Computed values

Zr2PbO2 (I4/mmm), neutral Zr-on-Pb antisite, 25-atom cell | r2SCAN | mean outward relaxation of the nearest neighbours around the defect: -0.013 Å | largest atomic shift in the host crystal: 0.215 Å
orthorhombic ordered Ge0.625Si0.375 (Amm2, #38), Si_Ge[0] defect (site 3 of 4), 48-atom supercell | r2SCAN | mean outward relaxation of the nearest neighbours around the defect: -0.037 Å | largest atomic shift in the host crystal: 0.038 Å
tetragonal Mo1 Ni2 Ti3 (P4/mmm, #123), V_Ti[0] defect (next to 4 Mo, 4 Ni and 6 Ti), 24-atom supercell | r2SCAN | mean outward relaxation of the nearest neighbours around the defect: 0.003 Å | largest atomic shift in the host crystal: 0.546 Å
hexagonal C2 Hf4 In1 Zn1 (P-6m2, #187), Hf_Zn[0] defect, 32-atom supercell | r2SCAN | mean outward relaxation of the nearest neighbours around the defect: 0.022 Å | largest atomic shift in the host crystal: 0.239 Å
Fe6GeSi (P4/mmm), neutral Ge vacancy, 32-atom cell | PBEsol | mean outward relaxation of the nearest neighbours around the defect: -0.050 Å | largest atomic shift in the host crystal: 0.059 Å
trigonal Co1 Ni1 Pt1 Si6 (P3m1, #156), V_Pt[0] defect, 36-atom supercell | r2SCAN | mean outward relaxation of the nearest neighbours around the defect: -0.217 Å | largest atomic shift in the host crystal: 0.297 Å
trigonal ordered In0.5Al0.5P0.25As0.75 (P3m1, #156), P_In[0] defect (site 2 of 2), 32-atom supercell | HSE06 | mean outward relaxation of the nearest neighbours around the defect: -0.046 Å | largest atomic shift in the host crystal: 0.148 Å
tetragonal Co3 Fe13 (P4/mmm, #123), Fe_Co[0] defect (site 3 of 3), 32-atom supercell | r2SCAN | mean outward relaxation of the nearest neighbours around the defect: 0.019 Å | largest atomic shift in the host crystal: 0.020 Å
K2BaMnV2O8 (P-3m1), neutral O vacancy (5-fold site), 28-atom cell | HSE06 (remark: doubtful: the result may have an error that comes from the set-up or the analysis) | mean outward relaxation of the nearest neighbours around the defect: 0.258 Å
trigonal La3 Pt1 Rh2 Sn3 (P31m, #157), V_Sn[0] defect, 27-atom supercell | r2SCAN | mean outward relaxation of the nearest neighbours around the defect: 0.235 Å | largest atomic shift in the host crystal: 0.327 Å
hexagonal Ca3 Sn1 (P6_3/m, #176), V_Sn[0] defect, 24-atom supercell | r2SCAN | mean outward relaxation of the nearest neighbours around the defect: -0.083 Å | largest atomic shift in the host crystal: 1.078 Å
YMn2Ga2C (P4/mmm), neutral C vacancy, 24-atom cell | r2SCAN | mean outward relaxation of the nearest neighbours around the defect: 0.069 Å | largest atomic shift in the host crystal: 0.093 Å
rhombohedral Hf2 S3 (R-3, #148), V_S[0] defect, 30-atom supercell | r2SCAN | mean outward relaxation of the nearest neighbours around the defect: -0.012 Å | largest atomic shift in the host crystal: 0.068 Å
orthorhombic Au3 Pd1 (Pmm2, #25), V_Au[0] defect (site 3 of 3), 32-atom supercell | r2SCAN | mean outward relaxation of the nearest neighbours around the defect: -0.047 Å | largest atomic shift in the host crystal: 0.106 Å
rhombohedral Ge1 Ni3 Pd1 Si3 (R3, #146), Pd_Ni[0] defect, 32-atom supercell | r2SCAN | mean outward relaxation of the nearest neighbours around the defect: 0.056 Å | largest atomic shift in the host crystal: 0.119 Å
cubic Co1 Ni7 (Fm-3m, #225), V_Ni[0] defect (next to 2 Co and 10 Ni), 32-atom supercell | PBEsol | mean outward relaxation of the nearest neighbours around the defect: -0.028 Å | largest atomic shift in the host crystal: 0.037 Å